Computed values

At the DFT-HSE06 level, the complex formed by a Cl-for-C substitution and a vanadium-for-Si substitution in 4H-SiC (4H polytype, charge +1, spin 3/2, on the quasi-cubic site of C and the quasi-cubic site of Si, about Cs symmetry, nucleus: C with 4 Si at 1.86 to 1.89 Å, 6.65 Å from the atom with the most spin, mean of 2 alike) shows an A_iso(¹³C) of 12.0 MHz, a dipolar ¹³C hyperfine coupling constant T (A∥ = a_iso + 2T) of 0.43 MHz, a ∫(ρ↑ − ρ↓) dV over the atom's Voronoi cell of 0.016 electrons, a s contribution to the site's PAW-sphere spin magnetisation of 0.005 electrons and an atomic p spin population ρ_p (PAW sphere) of 0.006 electrons.
According to r²SCAN on HSE06 geometries, Li on C's site in C (Fd-3m) (charge -2, spin 1/2, about C3v symmetry, nucleus: C with 3 C at 1.47 to 1.50 Å and 1 Li at 1.70 Å, 2.8 Å from the atom with the most spin, mean of 3 alike) (remark: in a test radical the isotropic part was over 25% off the all-electron value) has an A_iso(¹³C) of 21.6 MHz and a dipolar ¹³C hyperfine coupling constant T (A∥ = a_iso + 2T) of 10.3 MHz.